A surface Ge atom (bonded to 3 Ge, and to Cl of the adsorbate; 0.6 Å below the adsorbate-free surface's top heavy atom) beside intact adsorbed AlMe2Cl on bare Ge(100), with buckled dimers (p(2×2)) (coverage 0.78 per nm²) was studied in r2SCAN ΔSCF on r2SCAN+rVV10 geometries (remark: its lab check passed, but had no case like this; a 3p hole stands in for the 3d one; at best metastable, as a reacted form is lower), where its Ge 3d5/2 binding energy (referenced to the vacuum level of the adsorbate-free surface, calibrated to one measured line) equals 34.16 eV, its Ge 3d5/2 relative binding energy (substrate line set to zero) equals 0.36 eV, its Ge 3d5/2 initial-state shift vs. the substrate line equals 0.26 eV and its Ge 3d5/2 core-level shift from the substrate line (final-state part only) equals 0.10 eV. Within harmonic transition-state theory on optB88-vdW//rev-vdW-DF2, the reaction Mo(CO)5* → Mo(CO)4* + CO* on Si-terminated Mo5Si3(110) (remark: the same calculation in rev-vdW-DF2 missed its lab check on barriers; a ligand is bound by another atom than usual) is found to have a lg(k_fwd/s⁻¹) at 200 °C of 5.8, a lg(k_fwd/s⁻¹) at 300 °C of 7.1 and a lg(k_fwd/s⁻¹) at 400 °C of 8.0. Within RPBE at r2SCAN's lattice, the calcium–hydrogen complex (Ca_Al–H_i) in wurtzite AlN (charge +1, C1 symmetry, local vibrational mode: the 3rd highest of 3, a bend or wag of H across its bond to N) is found to have a harmonic frequency ω of 993 cm^-1. the fourth transition state (TS4) of HF2⁻ attack on the Si-O bond of the SiO2 model cluster SiF3-OSiH3 in water (2 further explicit waters, etchant at 1 mol/L, associative path; at this point: Si-O breaks) was studied in ωB97M-V/SMD//B3LYP-D4, where its Wiberg bond index of the Si–O bond to the leaving group equals 0.03, its IAO charge on the central Si atom equals 2.09 e and its net atomic charge of the leaving O from IAO population analysis equals -0.93 e.